{"compound": "ordered Mg0.4Zn0.6O", "space_group": "I-4m2, No. 119", "system": "-3% biaxial strain parallel to (001), zero out-of-plane strain", "method": "DFT-HSE06", "theoretical band gap [eV]": 3.26, "lab value": "Mg0.4Zn0.6O (alloy, wurtzite, P63mc): optical gap = 4.35 eV (film, 298 K, approximate, excitonic absorption edge, barrier layers, optical transmittance)"}